KBOF2 [#14], excess electron self-trapped as a small polaron by r²SCAN (remark: no self-trapped carrier was found) -> polaron stabilization energy 0.00 eV
WSe2, H migration by the interstitial mechanism, bulk 2H, charge +1 by RPA+ on HSE06's orbitals (remark: this method missed its lab check) -> migration barrier in the (0 0 1) plane 1.02 eV
AuPS4 [#2], Au self-interstitial by r2SCAN+rVV10 with HSE06 band edges (remark: further charges may be stable) -> number of unpaired electrons in the +1 charge state 0.00, number of unpaired electrons in the 0 charge state 1
scheelite LuNbO4 [#88], Cl replacing O by r2SCAN with HSE06 band edges -> number of unpaired electrons in the +1 charge state 0.00, number of unpaired electrons in the 0 charge state 1, number of unpaired electrons in the -1 charge state 0.00
MnCo2Ga8 [#65], isolated In solute atom by r²SCAN (remark: it replaces Ga; with a chemical potential of -0.08 eV for the replaced atom) -> solution energy E_sol (elemental solute reference) 0.16 eV
(100) aeschynite-type CaTa2O6 surface, terminated by 2 O, with Ca beneath, from the bulk band edges by HSE -> conduction band minimum below the vacuum level 3.3 eV
(001) Mg2Te3O8 surface [#15], O-terminated, with Te beneath, from the bulk band edges by r²SCAN -> VBM depth below vacuum 6.2 eV
double perovskite Ba2NiMoO6 [Fm-3m], (100) surface, ending in NiMoO4 over O and, on the other side, ending in O over 2 Ba by r2SCAN+U -> avg. surface energy γs 1.18 J/m^2, occupied surface-state energy relative to the VBM 1.11 eV, directionally averaged mean tensile surface stress f 2.0 N/m
Sc2O2(SeO3) [P21/c], (21-1) surface, ending in OSe (out of Sc2OSe) over O, half a plane of O, half a plane of O, O, 2 O, O, 2 Sc (out of Sc2OSe) and Sc2OSe by r²SCAN -> Δz of surface O (positive away from the slab center) -1.17 angstrom, Δz of surface Se (positive away from the slab center) -0.32 angstrom
(001) ordered Cd0.5Zn0.5Te surface [#115], terminated by half a layer of Cd, with Te beneath, from the bulk band edges by r2SCAN+rVV10 -> VBM depth below vacuum 5.1 eV
GeSb4S7 [#11], interstitial H by HSE -> E(+1/-1) - E_VBM 1.15 eV, E_CBM - E(+1/-1) 0.47 eV
MgMoN2 [P63/mmc], (0001) surface, ending in half a plane of Mg over N, from the bulk band edges by HSE -> VBM depth below vacuum 2.7 eV